Computed values

- Ba3 Na4 P4 (Immm): HSE06 with spin-orbit coupling density-of-states mass of the n side's electrons 1.43 mₑ, computed excess of its least direct gap over that gap 0.13 eV
- Ba1 Cu2 Rh1 (R3m): r2SCAN density 7.00 g/cm³, energy above competing phases -3 meV/atom, cohesive energy 3.94 eV/atom, states at Fermi level 0.45 per eV per atom
- zinc-blende GaSb (F-43m): r2SCAN+rVV10 density 5.59 g/cm³, cohesive energy 3.12 eV/atom [experimental value: density 5.6137 g/cm³ (single crystal, 298 K), cohesive energy 139 kcal/mol (four-coordinate structure)]
- Er2CuS (Cmcm): r2SCAN phonon-limited resistivity at 300 K along the best direction in r2SCAN, with any correction for spin-orbit coupling 24.24 μΩ cm
- B1 N3 Ti6 (P2$_{1}$/m), (10$\bar{2}$) face: r2SCAN work function 4.54 eV
- Sn3 Te4 (Pm$\bar{3}$m), (100) face: r2SCAN (remark: perhaps lowered by a distortion) surface energy 0.09 J/m²
- yttrium orthoaluminate (Pnma): HSE06 computed least direct gap 7.35 eV
- Ga8 Te1 (I4/mmm): r2SCAN net moment 0.00 μB per atom
- S2 Sn1 Ta1 (P6$_{3}$/mmc): r2SCAN+rVV10 shear modulus 33 GPa, Young's modulus 89 GPa
- ordered Cd$_{0.75}$Zn$_{0.25}$S (P$\bar{4}$3m): HSEsol computed least direct gap 2.26 eV, computed band gap with spin-orbit coupling 2.24 eV, density 4.76 g/cm³, energy above competing phases 12 meV/atom
- Ga8 Se1 (I4/mmm), wavelength: 555, thickness: 200: PBEsol yellowness b* 2, chroma C* 2, share of sunlight that a flat surface absorbs 12 %, transmittance of daylight through a film 200 nm thick 0.00 %, width of the hyperbolic range of photon energy 0.00 eV, contrast of the reflectance between polarisations at 555 nm 0 points
- O3 Pa1 Tl1 (Pm$\bar{3}$m): r2SCAN volume 16.8 Å³ per atom